First-principles data

Calculations on an isolated slab with 4 metal-atom layers built from bulk ferroelectric Pca21 Hf0.5Zr0.5O2 in the (001) orientation (polar axis ∥ c, alternating Hf/Zr planes, 2 H2O added per face per 26 Å², +/− faces from as-cut P) with r2SCAN+rVV10 (remark: not checked against measurements; the film left that phase as it relaxed, and what it became depends on the search) yield a mean cation–anion bond length in cation layer 1 (numbered from the positively polarized face) of 2.128 Å, a mean cation–anion bond length in cation layer 2 (numbered from the positively polarized face) of 2.121 Å, a mean cation–anion bond length in cation layer 3 (numbered from the positively polarized face) of 2.121 Å and a mean cation–anion bond length in cation layer 4 (numbered from the positively polarized face) of 2.128 Å.
Calculations on a free-standing (110) film of 6 cation layers cut from polar orthorhombic (Pca21) HfO2 (polar axis c, bare) with r2SCAN+rVV10 (remark: not checked against measurements) yield an average nearest-neighbour bond length in cation plane 1 counted inwards from the surface (mean of upper and lower faces) of 2.060 Å, an average nearest-neighbour bond length in cation plane 2 counted inwards from the surface (mean of upper and lower faces) of 2.125 Å and an average nearest-neighbour bond length in cation plane 3 counted inwards from the surface (mean of upper and lower faces) of 2.127 Å.